Computed values

CuSe2Cl (P2_1/c) was studied in r²SCAN+rVV10, where its bulk modulus equals 23 GPa.
CaPtCu4 (P-6m2) was studied in r2SCAN, where its bulk modulus equals 120 GPa.